Computed values

According to HSE06 with charged-cell correction, the 4H polytype of SiC containing 10^20 Al dopant atoms/cm³ after 2200 °C growth in a 10^−1 bar hydrogen ambient with anion share 1 followed by annealing at 1200 °C (remark: hydrogen from H2 or its compound with the anion, whichever gives it the lower chemical potential) has an acceptor ionization energy of 0.213 eV.